Calculated properties

CoAgCu₂ (#156), iron substituting for cobalt (Fe_Co), doped with 25% iron by DFT-r2SCAN -> DOS within ~0.4 eV of EF 0.467 states/eV per atom, spin polarisation near the Fermi level -44.14 %, net spin magnetization integrated over the cell 8.969 μB, maximum atom-resolved spin moment 3.175 μB
ZrTaSe2Te2 (P2/m) by DFT-PBEsol -> DOS within ~0.4 eV of EF 0.488 states/eV per atom
Si₂GeSn (#156) by DFT-PBEsol -> DOS within ~0.4 eV of EF 0.090 states/eV per atom
TiPtSTe₃ (#6), bismuth substituting for tellurium (Bi_Te) (site 2 of 3), site fraction 1/12 by PBE+D3(BJ) -> DOS within ~0.4 eV of EF 0.293 states/eV per atom
NbC (I4/mmm), under +1.6% of biaxial strain in the (001) plane by DFT-PBEsol -> DOS within ~0.4 eV of EF 0.377 states/eV per atom
GeSi₃C₃Sn (#156), neutral vacant silicon site (Va_Si) (site 3 of 3), simulation box of 32 atoms by optB86b-vdW -> DOS within ~0.4 eV of EF 0.171 states/eV per atom
R8 Ge (#148), aluminum at a substitutional site (Al_Ge) (site 1 of 2), site fraction 1/32 by DFT-PBE -> DOS within ~0.4 eV of EF 0.186 states/eV per atom
LaTh₃Zn₂ (#42), neutral vacant lanthanum site (Va_La), simulation box of 24 atoms by AM05 -> DOS within ~0.4 eV of EF 1.268 states/eV per atom
PtNiAl₂ (#139), gold substituting for platinum (Au_Pt), site fraction 1/8 by DFT-r2SCAN -> DOS within ~0.4 eV of EF 0.375 states/eV per atom
CsCl-type TaW, neutral tantalum on the tungsten site (Ta_W), simulation box of 32 atoms by BLYP -> DOS within ~0.4 eV of EF 0.746 states/eV per atom
SrAg₂Ge₂ (#139) by DFT-r2SCAN -> DOS within ~0.4 eV of EF 0.310 states/eV per atom
PdS2 (Pbca) by DFT-PBEsol -> DOS within ~0.4 eV of EF 0.141 states/eV per atom
SiSn (I-4m2), B substituting for Si (next to 4 Si), 16.7% B by DFT-r2SCAN -> DOS within ~0.4 eV of EF 0.191 states/eV per atom
Pb₂Ge₅Si₅ (#156) by DFT-r2SCAN -> DOS within ~0.4 eV of EF 0.079 states/eV per atom
CaCu2O3 (Pmmn), neutral Cu vacancy, 24-atom cell by DFT (LDA) (remark: doubtful: the average over energy may be far from the value at the Fermi level itself, and can even change the other way) -> DOS within ~0.4 eV of EF 0.296 states/eV per atom
orthorhombic Co₂C, +3.6% biaxial strain in the (001) plane by DFT-r2SCAN (remark: doubtful) -> DOS within ~0.4 eV of EF 0.999 states/eV per atom
AuCo₂Sn (#187) by DFT-r2SCAN -> DOS within ~0.4 eV of EF 0.627 states/eV per atom, spin polarisation near the Fermi level -43.93 %, maximum atom-resolved spin moment 1.581 μB
Sr₃CrN₃ (#176), copper substituting for chromium (Cu_Cr), site fraction 1/4 by DFT-PBEsol -> DOS within ~0.4 eV of EF 0.237 states/eV per atom, spin polarisation near the Fermi level 3.47 %, net spin magnetization integrated over the cell 1.051 μB, maximum atom-resolved spin moment 0.060 μB
ZrTiAs₂ (#187) by RPBE -> DOS within ~0.4 eV of EF 0.426 states/eV per atom
TiVRuC (#164) by DFT-r2SCAN -> DOS within ~0.4 eV of EF 0.664 states/eV per atom
PbSnSSe (#156), arsenic substituting for selenium (As_Se), site fraction 1/9 by DFT-r2SCAN -> DOS within ~0.4 eV of EF 0.112 states/eV per atom
C₃Si₅ (#38) by DFT-PBE -> DOS within ~0.4 eV of EF 0.101 states/eV per atom
Ag₃Au₅ (#139), neutral vacant gold site (Va_Au) (next to 4 Ag and 8 Au), simulation box of 32 atoms by optB88-vdW -> DOS within ~0.4 eV of EF 0.260 states/eV per atom
Ti₃Ir₃GeSi₂ (#143) by DFT-PBEsol -> DOS within ~0.4 eV of EF 0.672 states/eV per atom
TaAsCl (#187), sulfur substituting for chlorine (S_Cl), site fraction 1/8 by PBE+D3(BJ) -> DOS within ~0.4 eV of EF 0.463 states/eV per atom
fcc Ir (Fm-3m) by DFT-r2SCAN -> DOS within ~0.4 eV of EF 0.930 states/eV per atom
Ti5NbRu6 (I4/mmm) by DFT-PBEsol (remark: doubtful) -> DOS within ~0.4 eV of EF 0.533 states/eV per atom
TiPtSe₂Te₂ (#6), phosphorus substituting for selenium (P_Se) (next to 1 Pt and 2 Ti), site fraction 1/8 by r²SCAN+rVV10 -> DOS within ~0.4 eV of EF 0.229 states/eV per atom
Ta₃VW₂N₆ (#25) by DFT-r2SCAN -> DOS within ~0.4 eV of EF 0.338 states/eV per atom
Ge₃Si₂C (#8) by PBEsol+D3(BJ) -> DOS within ~0.4 eV of EF 0.102 states/eV per atom
PtNiSi₂ (#31), aluminum substituting for nickel (Al_Ni), site fraction 1/8 by DFT-PBE -> DOS within ~0.4 eV of EF 0.340 states/eV per atom
Hf₂NP (#166) by LDA (VWN) -> DOS within ~0.4 eV of EF 0.267 states/eV per atom